First-principles data

C15 TiCo2 (Fd-3m), -3% uniaxial strain along [001] by SevenNet-0 (machine-learned potential) => strain energy per atom 4.045 meV atom⁻¹, uniaxial stress σ (positive in tension) -3.555 GPa
trigonal CdZn3S4 (P3m1), +4.5% shear deformation between [0001] and [11-20] by MACE-MPA-0 (machine-learned potential) => strain energy per atom 2.866 meV atom⁻¹, shear stress 0.942 GPa
PtSe2, sheet, -2% biaxial strain in its plane by GFN1-xTB (tight binding) => strain energy per atom 6.993 meV atom⁻¹, mean in-plane 2D stress (positive = tensile) -1.429 N/m
orthorhombic ZrTi3N4 (Cmmm), +1.6% isotropic strain within the (001) plane by GFN1-xTB (tight binding) => strain energy per atom 6.988 meV atom⁻¹, avg. in-plane stress (+ = tension) 6.763 GPa
orthorhombic Ge2SnSiO8 (Immm), -0.8% isotropic strain within the (010) plane by MACE-MPA-0 (machine-learned potential) => strain energy per atom 2.353 meV atom⁻¹, avg. in-plane stress (+ = tension) -4.791 GPa
rhombohedral InGaAl2Se6 (R3), +3.38% shear deformation between [0001] and [1-100] by PET-OMat-S (machine-learned potential) => strain energy per atom 1.450 meV atom⁻¹, shear stress 0.616 GPa
tetragonal MnFePtNi (P4mm), -0.8% isotropic strain within the (110) plane by MACE-MPA-0 (machine-learned potential) => strain energy per atom 1.532 meV atom⁻¹, avg. in-plane stress (+ = tension) -2.337 GPa
tetradymite-type Sb2SeTe2 (R-3m), +0.75% biaxial strain in the (0001) plane by LDA => strain energy per atom 0.853 meV atom⁻¹, avg. in-plane stress (+ = tension) 0.606 GPa
CaHfNi2C2 (P-4m2), -2% biaxial strain in the (001) plane by PET-OMat-S (machine-learned potential) => strain energy per atom 13.06 meV atom⁻¹, avg. in-plane stress (+ = tension) -7.354 GPa
tetragonal Li2MgZrO4 (I-4m2), [001] axis strained uniaxially by -0.8% by optB86b-vdW => strain energy per atom 0.319 meV atom⁻¹, uniaxial stress σ (positive in tension) -0.870 GPa
tetragonal Hf2NbTiO8 (P-42m), [001] axis strained uniaxially by +1.6% by MACE-MPA-0 (machine-learned potential) => strain energy per atom 3.109 meV atom⁻¹, uniaxial stress σ (positive in tension) 5.697 GPa
tetragonal Ba2TiSnO6 (P4/mmm), (001) biaxial strain, ε∥ = -3%, ε⊥ = 0 by rigid-ion Morse (force field) => strain energy per atom 30.64 meV atom⁻¹, avg. in-plane stress (+ = tension) -13.27 GPa
cubic BaTiO3 (Pm-3m), -4.5% biaxial strain in the (110) plane, other dimensions held by PBE => strain energy per atom 77.37 meV atom⁻¹, avg. in-plane stress (+ = tension) -23.60 GPa
HfTiZr2O8 (P-42m), +3% uniaxial strain along [001], other dimensions held by PET-MAD-S 1.6 (machine-learned potential) => strain energy per atom 9.398 meV atom⁻¹, uniaxial stress σ (positive in tension) 8.363 GPa
rhombohedral SnMgSTe (R3m), -0.5% isotropic strain within the (0001) plane by rev-vdW-DF2 => strain energy per atom 0.355 meV atom⁻¹, avg. in-plane stress (+ = tension) -0.427 GPa
trigonal Al3P2As (P3m1), (0001) biaxial strain, ε∥ = +2.4%, ε⊥ = 0 by GFN1-xTB (tight binding) => strain energy per atom 11.87 meV atom⁻¹, avg. in-plane stress (+ = tension) 3.453 GPa